Calculated properties

1. triclinic diphosphorus trisulfide (P-1): r2SCAN+D3(BJ) mean electron effective mass 1.03 electron masses
2. cubic Rb2AuBr (Fm-3m): DFT (r2SCAN) mean electron effective mass 0.51 electron masses